We ran PBE on BeF$_{4}$Mn [Cmcm] and found that its magnetic moment is 0.00 μB per atom.